gas-phase dissociative ionization e⁻ + n-C3F7 → C2F4 + CF3⁺ + 2 e⁻, parent molecule: heptafluoropropyl radical by ωB97M-V//ωB97X-D3(BJ) (remark: not checked against measurements) -> thermochemical threshold E_th(0 K) 10.71 eV
gas-phase dissociative ionization e⁻ + Si(nPr)(OMe)3 → Si(nPr)(OMe)2⁺ + OCH3 + 2 e⁻ by B2GP-PLYP-D3(BJ)//ωB97X-D3(BJ) (remark: not checked against measurements) -> thermochemical threshold E_th(0 K) 10.93 eV
formation of the TiH2(SH)⁺/H⁻ ion pair (cation rearranged) in electron collisions with free TiH3(SH) molecules by ωB97M-V//ωB97X-D3(BJ) (remark: not checked against measurements; unsure, as CCSD(T) disagrees) -> thermochemical threshold E_th(0 K) 8.60 eV
gas-phase dissociative ionization e⁻ + HfF3(NMe2) → HfF2(NMe2) + F⁺ + 2 e⁻ by PBE0-D3(BJ)//ωB97X-D3(BJ) (remark: not checked against measurements) -> thermochemical threshold E_th(0 K) 24.13 eV
reaction MoCl3I(g) + e⁻ → MoCl2I⁺(g) + Cl(g) + 2e⁻ by B2GP-PLYP-D3(BJ)//ωB97X-D3(BJ) (remark: not checked against measurements) -> thermochemical threshold E_th(0 K) 12.07 eV
the gas-phase dissociative electron attachment e⁻ + ZnCl2(PH3) → ZnCl(PH3)⁻ (as loosely held pieces) + Cl by PBE0-D3(BJ)//ωB97X-D3(BJ) (remark: not checked against measurements) -> thermochemical threshold E_th(0 K) 2.54 eV
gas-phase dissociative ionization e⁻ + Si(nBu)F3 → SiF3⁺ + nBu + 2 e⁻ by B2GP-PLYP-D3(BJ)//ωB97X-D3(BJ) (remark: not checked against measurements) -> thermochemical threshold E_th(0 K) 13.25 eV
gas-phase ion-pair formation e⁻ + SbH2(vinyl) → SbH2⁻ + C2H3⁺ + e⁻ by PBE0-D3(BJ)//ωB97X-D3(BJ) (remark: not checked against measurements) -> thermochemical threshold E_th(0 K) 10.08 eV
gas-phase dissociative ionization e⁻ + NEtMe2 → CH2NMe2⁺ + CH3 + 2 e⁻, parent molecule: ethyldimethylamine by CCSD(T)//ωB97X-D3(BJ) -> thermochemical threshold E_th(0 K) 8.88 eV
the gas-phase dissociative electron attachment e⁻ + SiH3Et → SiH3⁻ + C2H5 by B2GP-PLYP-D3(BJ)//ωB97X-D3(BJ) (remark: not checked against measurements) -> thermochemical threshold E_th(0 K) 2.27 eV
gas-phase DEA pathway of SnH3(CF3) with SnH3⁻ as the ionic fragment and CF3 as the neutral fragment by CCSD(T)//ωB97X-D3(BJ) (remark: not checked against measurements) -> thermochemical threshold E_th(0 K) 0.99 eV
the gas-phase dissociative electron attachment e⁻ + SiOFBr → SiOBr + F⁻ by r2SCAN-D4//ωB97X-D3(BJ) (remark: not checked against measurements) -> thermochemical threshold E_th(0 K) 2.63 eV
gas-phase ion-pair formation e⁻ + SiH2(NEt2)2 → SiH(NEt2)2⁺ + H⁻ + e⁻ by ωB97M-V//ωB97X-D3(BJ) (remark: not checked against measurements) -> thermochemical threshold E_th(0 K) 8.32 eV
the gas-phase dissociative electron attachment e⁻ + GaMe(iPr) → Ga(iPr) + CH3⁻ by CCSD(T)//ωB97X-D3(BJ) (remark: not checked against measurements) -> thermochemical threshold E_th(0 K) 1.37 eV
Br⁻ formation from gaseous CrBr4 by electron-induced ion-pair dissociation, leaving CrBr3⁺ by B2GP-PLYP-D3(BJ)//ωB97X-D3(BJ) (remark: not checked against measurements; the double hybrid and the other functionals disagree; spin-contaminated; a ground state's spin is unsure) -> thermochemical threshold E_th(0 K) 9.19 eV
gas-phase DEA pathway of IrF(CO)3 with IrF(CO)2⁻ as the ionic fragment and CO as the neutral fragment by B2GP-PLYP-D3(BJ)//ωB97X-D3(BJ) (remark: not checked against measurements) -> thermochemical threshold E_th(0 K) -0.52 eV